DFT results

Task: estimate the DFT (r2SCAN) result for interstitial H in amorphous InGaZnO4 (cooling rate of 3 × 10¹² K/s) (defect charge -1, OH group bound through O to Ga, In and Zn at 1.93, 2.25 and 2.27 Å, respectively, next-nearest O at 1.67 Å from H) (remark: a learned potential made the glass; this method's wavenumbers just missed their lab check).
Answer: harmonic O-H stretch wavenumber 2719 cm-1, O-H bond length 1.018 Å and Bader charge of H 0.62 e